We ran RPBE//rev-vdW-DF2 on the loss of one H atom from adsorbed CH3CH to the Mo(321) surface, leaving CH3C* and H* and found that its activation barrier from the adsorbed reactant is 0.41 eV.

When the reaction CH2NH2* → CH2* + NH2* on Ru(0001) is calculated with r2SCAN+rVV10//rev-vdW-DF2 (remark: the same calculation in rev-vdW-DF2 missed its lab check), the activation barrier from the adsorbed reactant is 1.17 eV.